First-principles data

| crystal | symmetry | case | theory | remark | axial ⁹¹Zr hyperfine coupling b (A∥ = a + 2b) [MHz] |
|---|---|---|---|---|---|
| HZO | Pc, monoclinic | (N<sub>O</sub>–Y<sub>Hf</sub>) defect complex, polar orthorhombic phase, Hf and Zr in alternate (001) planes, charge +3, spin 1/2, on the O site with 2 Hf and 1 Zr at a mean 2.11 Å, about C1 symmetry, nucleus: Zr with 6 O at 1.99 to 2.24 Å and 1 N at 2.26 Å, 2.26 Å from the atom with the most spin | PBEsol on HSE06 geometries | the isotropic part lacks core polarization | -5.80 |